Simulation summary

Crystal, Space group, Case, Functional, Remark, Result
reaction Ni(CH2CHCH2)2* → Ni(CH2CHCH2)* + CH2CHCH2* on Ni-terminated δ-Ni2Si(100) (axes b < a < c) precovered with 2.9 N(CH3)2 per nm², -, 1.05 nm² of surface per periodic cell, RPBE//rev-vdW-DF2, "the layer rearranges into a higher form than its reference, and a lower one may exist; an adsorbed state may be short-lived; DFT didn't follow the whole path; the reactant is unbound in this method, so this means little", E_a from the adsorbed reactant 0.19 eV
gas-phase formation of MoOCl2F2 and HCl from MoOCl3F and HF by protonolysis, -, -, r2SCAN-D4//ωB97X-D3(BJ), the same calculation in ωB97M-V missed its lab check on activation energies, singlet TS enthalpy relative to isolated reactants (T = 298 K) 10.0 kJ/mol
monoclinic zirconium dioxide, P21/c, "nearest-neighbor Hf_Zr–Ti_Zr pair, charge -2, spin 1, about C1 symmetry, nucleus: O with 2 Zr at 1.98 to 2.06 Å and 1 Ti at 2.15 Å, 2.15 Å from the atom with the most spin", r2SCAN on HSE06 geometries, in a test radical the isotropic part was over 25% off the all-electron value, Fermi contact hyperfine coupling a_iso of ¹⁷O 1.01 MHz; uniaxial hyperfine constant b of the oxygen-17 nucleus (A∥ = a + 2b) 0.33 MHz
hydroxylated bixbyite In2O3(111) surface with a bridging OH density of 3.4 nm⁻², -, "reaction O-InMe2* + OH → O-InMe(OH)* + Me (ligand's substitution by a radical; following O-H* + InMe3 → O-InMe2* + CH4; the grafted In is bonded to one O and one OH of the surface), cell cross-section 1.78 nm² parallel to the surface", r2SCAN+rVV10, -, ΔE_ZPE of the TS with respect to the separated reactants 0.05 eV
wurtzite AlN, P63mc, "Ir on Al's site, charge -1, 3 unpaired electrons", r2SCAN + T-matrix, not checked against measurements; the defect's scattering is probably a little low; a charged defect's resonance can depend on the cell's size; leaves out scattering by the defect's spin or reorientation, lowest phonon scattering resonance frequency (sharp or broad) from phase-shift analysis 1.9 THz
interstitial Ge atom in organosilicate glass (SiCOH) with CH3:Si = 1:1, -, average of the lowest-energy sites of the cells, HSE06 on r2SCAN geometries, not checked against measurements; the glass is a bond-switching model, (+2/0) CTL above the VBM 2.19 eV
4H-silicon carbide, P63mc, "nearest-neighbor Cl_C–Ga_Si pair, 4H polytype, charge -2, C1 symmetry, atom: the defect's Cl, with 3 Si and 1 Ga as neighbours", HSE06 at r2SCAN's lattice, -, "ω_E (stiffest axis, all other atoms clamped) 329 cm^-1"
shorted FeCAP made of (001)-oriented Pca21 HfO2 and Ta(110) electrodes, -, "single-domain ferroelectric 8 cation planes thick, misfit taken up by straining bcc Ta, abrupt interfaces, taking P = 0 for cubic fluorite", PBEsol on r2SCAN+rVV10 geometries, the same calculation in r2SCAN+rVV10 missed its lab check; includes any change in the interface's bonding, Δφ_Bn on switching P from pointing toward the electrode to pointing away from it -0.66 eV
V_O+NH defect near the interface of a-SiO2 on single-layer MoS2, -, distance from interface 1 into the amorphous SiO2: 1.8 Å, r2SCAN+rVV10, one site in one model; not checked against measurements, "passivation reaction energy (negative if exothermic) exchanging atoms with N2 molecules and H2 molecules (Fermi level at mid-gap of monolayer MoS2) -3.51 eV; passivation reaction energy (negative if exothermic) from NH3, releasing H2 (Fermi level at mid-gap of monolayer MoS2) -2.51 eV"
amorphous In-Ga-Zn-O (In:Ga:Zn = 3:2:1), -, "In atom (neighbours O at 2.08, 2.10, 2.12 and 2.15 Å; H at 1.98 Å; nearest metal Zn at 2.82 Å; 1.98 Å from the defect) at an O vacancy holding one H (charge +1; as H on metal; the missing O was bonded to 2 In, 1 Ga and 1 Zn; nearest metals In at 2.0 Å, In at 2.1 Å, Ga at 2.7 Å, Zn at 2.9 Å and Zn at 3.0 Å)", HSE06 on r2SCAN geometries, "such values missed their lab check, which had only other elements; a learned potential made the glass", C_Q(¹¹⁵In) -162 MHz; η (EFG) 0.56
monoclinic HfO2, P21/c, "As on Hf's site, charge +1, no free-carrier scattering, 1e20 defects/cm³, averaged over directions", HSE06 (partly with r2SCAN force constants) + T-matrix and Boltzmann transport, the same calculation in r2SCAN missed its lab check on dopants that give free carriers; the defect's scattering is probably a little low; the host's anharmonic force constants fit less well than usual, κ_L reduction at room temperature 16 %; 300 K thermal resistivity rise due to defects 14 m K/kW
rhodium aluminide (RhAl), Pm-3m, point defect Sn_Rh, r2SCAN, -, Bader charge on Sn -0.70 e; Sn magnetic moment 0 Bohr magnetons; V_rel 12.0 Å³; minimum Sn-Al distance 2.72 Å; minimum Sn-Rh distance 2.96 Å